intermetallic ZrAu₃(100) (Pmmn, #59), film thickness 7.2 Å
functional: r²SCAN
density of states within about 0.2 eV of the Fermi energy: 0.824 states/eV per atom

Pd₂PtTe₃Se₃ (R3, #146), two-dimensional (2D) nanosheet, N = 3 layers
functional: r²SCAN+D3(BJ)
density of states within about 0.2 eV of the Fermi energy: 0.372 states/eV per atom